GeS₂ (100) surface (Fdd2, No. 43), slab thickness = 11.9 Å | HSE06 (remark: doubtful: the cells may differ in a second way, such as a distortion that only some of them made, so their differences needn't come from the stated change) | surface energy 0.36 J/m2
TiHfPb₂O₆ (Cm, No. 8), neutral Pbᵢ defect, 30-atom cell, chemical potentials of the pure elements | PBEsol (remark: doubtful: the cell, or its vacuum, may be too small for this result) | formation energy 6.24 eV
Na₃TeH (Pm3̄m, No. 221) | HSE06 | computed widest gap near the Fermi level 3.510 eV | computed gap between filled and empty levels 3.510 eV
NiIr₃ (110) surface (Pmmm, No. 47), slab thickness = 8.7 Å | LDA | density of states within about 0.2 eV of the Fermi level 1.300 states/eV per atom
gamma′-Ni3Al (Pm-3m), Rh substituting for Al, 1 in 8 | HSE06 | density of states within about 0.4 eV of the Fermi level 0.283 states/eV per atom | spin polarisation near the Fermi level -9.50 % | net spin moment of the cell 14.99 μB | largest spin moment on one atom 1.429 μB
SnZn₂SiN₄ (I4̄, No. 82), neutral V_Sn defect, 40-site supercell | r2SCAN+rVV10 | net spin moment of the cell 4 μB | largest spin moment on one atom 0.602 μB
CrIrCo2 (Cmcm), (001) surface, 6.0 Å film | PBEsol (remark: doubtful) | work function 5.21 eV
U2Co2Al (P4/mbm), (100) surface, 10.5 Å film | GAM (remark: doubtful) | work function 2.96 eV
Bi8TeSe3S2 (Pm) | r2SCAN+D3(BJ) | mean distance from Se to its 3 nearest neighbours 2.879 Å | mean distance from Te to its 3 nearest neighbours 3.045 Å
MnInF₃ (100) surface (Ama2, No. 40), slab thickness = 8.1 Å | HSE06 (remark: not the ground state) | largest spin moment on one atom 4.338 μB
SrCa4O5 (C2/m), P substituting for O (next to 4 Ca and 2 Sr), 1 in 15 | SevenNet-0 (machine-learned potential) | substitution energy 6.52 eV
NiFeCoO₄ (Imma, No. 74), neutral V_O defect (next to 2 Co, 1 Fe and 1 Ni), 28-site supercell | r2SCAN | largest spin moment on one atom 3.778 μB
L10 CoNi (P4/mmm), (110) surface, 6.9 Å film | r2SCAN+SOC | density of states within about 0.2 eV of the Fermi level 0.925 states/eV per atom | largest spin moment on one atom 2.083 μB | largest orbital moment on one atom, in size 0.086 μB
ordered In₀.₇₅Ga₀.₂₅ (Pm3̄m, No. 221) | PBEsol | Poisson's ratio (Hill average) 0.465
WNb₂ (001) surface (I4/mmm, No. 139), slab thickness = 14.6 Å | HSE06 | work function 3.90 eV
SnSi11 (C222), neutral Sn-on-Si antisite (site 2 of 5), 48-atom cell | r2SCAN | computed widest gap near the Fermi level 0.592 eV | computed gap between filled and empty levels 0.592 eV